Calculated properties

compound  space group  method  result
Pu(BF4)3  No. 176  r2SCAN+U  magnetisation 0.28 T
Cs2HgGeTe4  I-42m  r2SCAN+rVV10  mean Bader charge (Cs) 0.75 e; mean Bader charge (Hg) 0.19 e; mean Bader charge (Ge) 0.48 e; mean Bader charge (Te) -0.54 e